First-principles data

the gas-phase reaction HCl + SiH(OSiH3)3 → H2 + SiCl(OSiH3)3, second reactant: a molecular model of a hydride; surface modeled: silica; transition-state theory with Eckart tunneling on ωB97M-V//ωB97X-D3(BJ) (remark: not checked against measurements); log10 of the rate constant in cm³ molecule⁻¹ s⁻¹ (100 °C, high-pressure limit) -32.4; log10 of the rate constant in cm³ molecule⁻¹ s⁻¹ (200 °C, high-pressure limit) -28.4; log10 of the rate constant in cm³ molecule⁻¹ s⁻¹ (300 °C, high-pressure limit) -25.7; log10 of the rate constant in cm³ molecule⁻¹ s⁻¹ (400 °C, high-pressure limit) -23.7
gas-phase abstraction Ru(CH2CHCHCH2)(PhEt) + Cl → Ru(cyclo[C(CHCH3)CHCHCHCHCH])(CH2CHCHCH2) + HCl, PhEt: ethylbenzene; transition-state theory with Eckart tunneling on PBE0-D3(BJ)//ωB97X-D3(BJ) (remark: not checked against measurements; in ωB97M-V at 300 °C it's limited by collisions, so only an upper bound; overstated, as the saddle lies below the reactants; the pair may be trapped as a complex); log10 of the rate constant in cm³ molecule⁻¹ s⁻¹ (100 °C, high-pressure limit) -9.4; log10 of the rate constant in cm³ molecule⁻¹ s⁻¹ (200 °C, high-pressure limit) -9.4; log10 of the rate constant in cm³ molecule⁻¹ s⁻¹ (300 °C, high-pressure limit) -9.3; log10 of the rate constant in cm³ molecule⁻¹ s⁻¹ (400 °C, high-pressure limit) -9.3
gas-phase reaction Hf(CH3O)3Cp + Si(OH)(NH2)3 → Hf(OSi(NH2)3)(CH3O)2Cp + CH3OH, second reactant: a molecular model of a silanol on nitride; surface modeled: silicon nitride; transition-state theory with Eckart tunneling on PBE0-D3(BJ)//ωB97X-D3(BJ) (remark: not checked against measurements; overstated, as the saddle lies below the reactants); log10 of the rate constant in cm³ molecule⁻¹ s⁻¹ (100 °C, high-pressure limit) -13.1; log10 of the rate constant in cm³ molecule⁻¹ s⁻¹ (200 °C, high-pressure limit) -14.0; log10 of the rate constant in cm³ molecule⁻¹ s⁻¹ (300 °C, high-pressure limit) -14.6; log10 of the rate constant in cm³ molecule⁻¹ s⁻¹ (400 °C, high-pressure limit) -14.9
the gas-phase oxidative addition Ru(CO)3 + CH4 → RuH(CH3)(CO)3; transition-state theory with Eckart tunneling on CCSD(T)//ωB97X-D3(BJ) (remark: the same calculation in ωB97M-V missed its lab check on rates; part of the path wasn't followed, so the barrier may be higher; overstated, as the saddle lies below the reactants; may be far slower at low pressure; its basis overbinds saddles with such heavy atoms, so the barrier is probably too low); log10 of the rate constant in cm³ molecule⁻¹ s⁻¹ (100 °C, high-pressure limit) -12.4; log10 of the rate constant in cm³ molecule⁻¹ s⁻¹ (200 °C, high-pressure limit) -12.6; log10 of the rate constant in cm³ molecule⁻¹ s⁻¹ (300 °C, high-pressure limit) -12.6; log10 of the rate constant in cm³ molecule⁻¹ s⁻¹ (400 °C, high-pressure limit) -12.6